Calculated properties

transition-state theory on RPBE//r2SCAN+rVV10 run on Si(100)-(2×1), with one F on each dimer atom, etch step Br2(g) → Br (on a further Si) + Br (on a further Si), with the surface's Si-Si parted (the first reaction of Br2 near the Si-Si back bond of (*Si)SiF3; once the site has reacted with 2 F2), 1.18 nm² cell (remark: r2SCAN+rVV10 missed its lab check on barriers; another bond may react more easily) finished: base-10 logarithm of the reaction rate in s⁻¹ per unoccupied site, starting from the gaseous reactant at 1 Torr and 25 °C = -13.8, base-10 logarithm of the reaction rate in s⁻¹ per unoccupied site, starting from the gaseous reactant at 1 Torr and 250 °C = -7.1, base-10 logarithm of the reaction rate in s⁻¹ per unoccupied site, starting from the gaseous reactant at 1 Torr and 600 °C = -3.4
transition-state theory on RPBE//r2SCAN+rVV10 run on (11-20)-oriented 4H-SiC with an otherwise H-saturated surface, reaction SiH2(g) + CH3* → CH2(SiH3)* (insertion in a surface bond) at a surface Si atom, an adjacent carbon terminated by hydrogen, lateral cell area 1.07 nm² (remark: not checked against measurements) finished: base-10 logarithm of the forward reaction rate (s⁻¹ per vacant site) for the gaseous reactant at 1 Torr and 1100 °C = 0.4, base-10 logarithm of the forward reaction rate (s⁻¹ per vacant site) for the gaseous reactant at 1 Torr and 1350 °C = 0.9, base-10 logarithm of the forward reaction rate (s⁻¹ per vacant site) for the gaseous reactant at 1 Torr and 1600 °C = 1.3
transition-state theory on HSE06-D3(BJ)//r2SCAN+rVV10 run on hydroxylated α-cristobalite SiO2(101) with 4.9 single silanols per nm², reaction O-SiMe2(OMe)* + O3 → O-SiMe(OMe)(OOOMe)* (oxidant's insertion; following O-H* + SiMe2(OMe)2 → O-SiMe2(OMe)* + MeOH; the grafted Si is bonded to one O of the surface), 1.63 nm² simulation cell (remark: not checked against measurements; a lower path may exist; one determinant describes ozone poorly) finished: log₁₀ of the rate of crossing the barrier from the gas, per free site, in s⁻¹, at p = 1 Torr and T = 100 °C = -13.0, log₁₀ of the rate of crossing the barrier from the gas, per free site, in s⁻¹, at p = 1 Torr and T = 200 °C = -9.8, log₁₀ of the rate of crossing the barrier from the gas, per free site, in s⁻¹, at p = 1 Torr and T = 300 °C = -7.7, log₁₀ of the rate of crossing the barrier from the gas, per free site, in s⁻¹, at p = 1 Torr and T = 400 °C = -6.2, log10 of the rate coefficient in s⁻¹ for crossing the barrier out of the adsorbed state at 100 °C = -5.2, log10 of the rate coefficient in s⁻¹ for crossing the barrier out of the adsorbed state at 200 °C = -1.6
transition-state theory on HSE06-D3(BJ)//r2SCAN+rVV10 run on clean m-HfO2(001), etch step CH2F2(g) → CH2F (on 1 Hf and 1 O) + F (on 2 Hf), with the surface's Hf-O parted (CH2F2 breaking its C-F bond), in-plane supercell area: 1.06 nm2 (remark: not checked against measurements; the surface is metastable, as it has a lower form) finished: log10 of the rate per vacant site in s⁻¹ for barrier crossing from the gas phase, 1 Torr and 25 °C = -8.3, log10 of the rate per vacant site in s⁻¹ for barrier crossing from the gas phase, 1 Torr and 250 °C = -4.2, log10 of the rate per vacant site in s⁻¹ for barrier crossing from the gas phase, 1 Torr and 600 °C = -1.7, log10 of the unimolecular rate constant in s⁻¹ at 25 °C, adsorbed state to transition state = -7.3, log10 of the unimolecular rate constant in s⁻¹ at 250 °C, adsorbed state to transition state = 1.1, log10 of the unimolecular rate constant in s⁻¹ at 600 °C, adsorbed state to transition state = 5.6
transition-state theory on HSE06-D3(BJ)//r2SCAN+rVV10 with a ωB97M-V cluster correction run on β-Si3N4(0001) with 6.0 NH2 and 6.0 NH per nm², etch step (*N)2(*NH)ZrF + HF(g) → (*N)2ZrF2···*NH2 (HF adding across the Zr-N back bond (to *NH); Zr in place of the reacting Si atom; the site also has a dative bond to *NH), 1.50 nm² cell (remark: r2SCAN+rVV10 missed its lab check on barriers) finished: base-10 logarithm of the reaction rate in s⁻¹ per unoccupied site, starting from the gaseous reactant at 1 Torr and 250 °C = 3.3, base-10 logarithm of the reaction rate in s⁻¹ per unoccupied site, starting from the gaseous reactant at 1 Torr and 600 °C = 3.3
transition-state theory on rev-vdW-DF2//r2SCAN+rVV10 run on Ge(110), with one H on each top Ge atom, etch step (*Ge)(*GeH)2GeH + N2O(g) → (*GeH)2GeH-O-*Ge + N2(g) (N2O inserting O into the Ge-Ge back bond), 1.36 nm² cell (remark: r2SCAN+rVV10 missed its lab check on barriers) finished: base-10 logarithm of the reaction rate in s⁻¹ per unoccupied site, starting from the gaseous reactant at 1 Torr and 25 °C = -29.2, base-10 logarithm of the reaction rate in s⁻¹ per unoccupied site, starting from the gaseous reactant at 1 Torr and 250 °C = -15.1, base-10 logarithm of the reaction rate in s⁻¹ per unoccupied site, starting from the gaseous reactant at 1 Torr and 600 °C = -7.4, common logarithm of the rate coefficient in s⁻¹ for crossing the barrier from the adsorbed state at 25 °C = -21.9
transition-state theory on HSE06-D3(BJ)//r2SCAN+rVV10 run on β-ZrF4(-111), ligand transfer F* + SiCl3(CH3) → Cl* + SiFCl2(CH3), which hands Cl to a top Zr atom (originally bonded to 6 F), 1.80 nm² cell (remark: r2SCAN+rVV10 missed its lab check on barriers) finished: log10 of the rate per vacant site in s⁻¹ for barrier crossing from the gas phase, 1 Torr and 150 °C = -4.8, log10 of the rate per vacant site in s⁻¹ for barrier crossing from the gas phase, 1 Torr and 250 °C = -3.8, log10 of the rate per vacant site in s⁻¹ for barrier crossing from the gas phase, 1 Torr and 350 °C = -3.2, log10 of the unimolecular rate constant in s⁻¹ at 150 °C, adsorbed state to transition state = 0.0, log10 of the unimolecular rate constant in s⁻¹ at 250 °C, adsorbed state to transition state = 2.3, log10 of the unimolecular rate constant in s⁻¹ at 350 °C, adsorbed state to transition state = 3.8